DFT results

## YRhAgIn [F-43m]
r2SCAN results
C_abs/V of a small sphere in water (400–700 nm): 25 μm²/μm³
C_abs/V of a small sphere in water (700–1350 nm): 6.9 μm²/μm³

## HfPtCu [I4mm]
r2SCAN results
C_abs/V of a small sphere in water (400–700 nm): 10 μm²/μm³
C_abs/V of a small sphere in water (700–1350 nm): 5.4 μm²/μm³

## YbPtAl [Pnma]
r2SCAN results
C_abs/V of a small sphere in water (400–700 nm): 21 μm²/μm³
C_abs/V of a small sphere in water (700–1350 nm): 4.7 μm²/μm³

## Sc6Zn2In [Immm]
r2SCAN results
C_abs/V of a small sphere in water (400–700 nm): 24 μm²/μm³
C_abs/V of a small sphere in water (700–1350 nm): 5.4 μm²/μm³

## Mg2Pd5P [Pbam]
r2SCAN results
C_abs/V of a small sphere in water (400–700 nm): 18 μm²/μm³
C_abs/V of a small sphere in water (700–1350 nm): 4.9 μm²/μm³

## Sc4RhAg [F-43m]
r2SCAN results
C_abs/V of a small sphere in water (400–700 nm): 17 μm²/μm³
C_abs/V of a small sphere in water (700–1350 nm): 5.0 μm²/μm³

## SrAgIn [Imm2]
r2SCAN results
C_abs/V of a small sphere in water (400–700 nm): 25 μm²/μm³
C_abs/V of a small sphere in water (700–1350 nm): 4.5 μm²/μm³

## Ag5AuSe4 [C2/m]
r2SCAN results
C_abs/V of a small sphere in water (400–700 nm): 16 μm²/μm³
C_abs/V of a small sphere in water (700–1350 nm): 6.5 μm²/μm³